First-principles data

crystal & method & remark & thermochemical threshold energy at 0 K [eV] \\
\hline
gas-phase dissociative ionization e⁻ + Bi(vinyl)3 → Bi(vinyl)2 + C2H3⁺ + 2 e⁻ & B2GP-PLYP-D3(BJ)//ωB97X-D3(BJ) & not checked against measurements & 11.00 \\
gas-phase dissociative ionization e⁻ + ZrCl3(OEt) → ZrCl3 + OEt⁺ (rearranged) + 2 e⁻ & r2SCAN-D4//ωB97X-D3(BJ) & not checked against measurements & 11.27 \\
dipolar dissociation (DD) channel e⁻ + SnFCl2 → Cl⁻ + [SnFCl]⁺ + e⁻ (gas phase) & B2GP-PLYP-D3(BJ)//ωB97X-D3(BJ) & not checked against measurements & 8.57 \\
gas-phase dissociative electron attachment e⁻ + Mo(NtBu)2(NH2)2 → Mo(NtBu)(NH2)2⁻ + NtBu & PBE0-D3(BJ)//ωB97X-D3(BJ) & not checked against measurements & 4.15 \\